Simulation summary

formula, space group, system, functional, result
K2Ag2ThTe4, "C2/m, monoclinic", -, r2SCAN with spin–orbit coupling, valence spin splitting 0.00 meV; valence spin splitting coefficient α 0.00 eV Å; conduction spin splitting 0.00 meV; conduction spin splitting coefficient α 0.00 eV Å
NaBa2AlP3, "C2/m, monoclinic", -, r2SCAN+rVV10, "electrons per atom (filled shells, Ba 5p) 6.0; band centre from the valence band top (filled shells, Ba 5p) -13.40 eV; electrons per atom (filled shells, Al 3p) 1.9; electrons per atom (filled shells, P 3p) 4.5; band centre from the valence band top (filled shells, P 3p) -2.22 eV"
Sn5Te6, "R-3m, rhombohedral", 119Sn Mössbauer effect, r2SCAN+rVV10, mean isomer shift against CaSnO3 or SnO2 3.06 mm/s
Sr9Ge3N2, "P-3m1, trigonal", -, HSE, calculated band gap 0.00 eV
V4Mn5Al, "P4/mmm, tetragonal", -, r²SCAN, volume 13.6 Å³/atom
Sc6BBi2, Fm-3m, -, r²SCAN, states at the Fermi level 0.65 per eV per atom
CsSbPoO6, Imma, -, r²SCAN, volume 16.1 Å³/atom
BaTaRuAs2, "I-4m2, tetragonal", -, r²SCAN, formation energy -0.78 eV/atom
Mg7Cu, P-6m2, -, r²SCAN, colour CIELAB (L*) 96; colour CIELAB (a*) 0.00; colour CIELAB (b*) 0.00; colour CIELAB (C*) 0.00
V6Mn5Ge, "Immm, orthorhombic", -, r²SCAN, volume 13.6 Å³/atom
C12H4Cl3O5S5, P-1, -, r2SCAN+rVV10, energy above hull 331 meV/atom; cohesive energy 4.85 eV/atom; density 2.07 g/cm³
Li3AgSe2, "Ibam, orthorhombic", -, r²SCAN, formation energy -1.09 eV/atom
Sr2CoO4, "P21/c, monoclinic", -, r2SCAN+U, magnetic moment 0.00 μB/atom
LiCoS2, "P-3m1, trigonal", -, r2SCAN shifted to the HSE06 gap, refractive index at 589 nm (across c) 3.79; refractive index at 589 nm (along c) 3.22
Tl2CaInCl5, Cmc21, -, r2SCAN+rVV10, field gradient Vzz (Ca) -0.87 ×10²¹ V/m²; field gradient's asymmetry (Ca) 0.96; quadrupole coupling size (Ca) 0.861 MHz; highest NQR line (Ca) 0.166 MHz; field gradient Vzz (In) 4.53 ×10²¹ V/m²; field gradient's asymmetry (In) 0.87
Hf2ZrC3, "Pnma, orthorhombic", -, HSE, calculated band gap 0.00 eV